DFT results

At the r²SCAN, of the electrons alone, at long wavelengths level, Li2ZrN2 [P-3m1] shows a n_max − n_min of 0.549 and a RI of 2.610. According to r²SCAN, Hf2Co [I4/mcm] has a volume of 17.9 Å^3/atom. At the r²SCAN level, the (023) face of Sn2MoO6 [Cmmm] shows a surface energy of 0.83 J/m². According to phonons at Γ and the response to a field (r²SCAN), chalcopyrite CuAlSe2 (temperature: 600, bands: hse06, carriers: holes, doping: 19) has a static dielectric constant εs (AMSET input) of 8.9 and an effective polar-optical-phonon (POP) energy of 40 meV.